DFT results

formula	case	theory	remark	IP (bulk VBM, P⁺ surface) [eV]	ionization energy from the bulk VBM at the negative polar surface [eV]
wurtzite ZnO (0001) slab model (space group P63mc, 3 cation layers, no substrate)	2×2 cell, with 2 × (OH⁻ added on the positive face and H⁺ added on the negative face) per 36 Å² cell	HSE06 on r2SCAN+rVV10 geometries	this method missed its lab check; sensitive to the arrangement of H; the k-mesh can miss a band edge	4.92	5.86